wilhelmkleinite (ZnFe2(AsO4)2(OH)2); r2SCAN+U; ΔV/V0 on Li insertion 9.9 %; average open-circuit voltage (OCV) for Li insertion 2.44 V; E_hull of the Li-filled phase (that phase excluded from the hull) 78 meV per atom; inserted Li per f.u. 2; mean lithium binding energy at interstitial sites 2.44 eV